When BaZnPH (P3m1) is calculated with HSE06, the computed band gap is 2.15 eV.
When Zr₂VAuN (P4/mmm) is calculated with MACE-MPA-0 (machine-learned potential), the shear modulus (Hill average) is 63.25 GPa, the Young's modulus (Hill average) is 165.4 GPa, the elastic constant C11 is 227.8 GPa, the elastic constant C12 is 65.06 GPa, the elastic constant C13 is 106.1 GPa and the elastic constant C33 is 307.7 GPa.
When NbTi₃C₂N₂ (I4/mmm) is calculated with HISS, the density of states within about 0.2 eV of the Fermi level is 0.249 states/eV per atom.
When Rb2MnI4 (I4/mmm) (-0.75% biaxial strain in the (001) plane) is calculated with PBEsol, the highest zone-centre vibration of the computed cell is 155.7 cm⁻¹, the largest spin moment on one atom is 4.334 μB, the energy relative to the unstrained cell is 0.411 meV/atom and the mean in-plane stress, positive in tension is -0.219 GPa.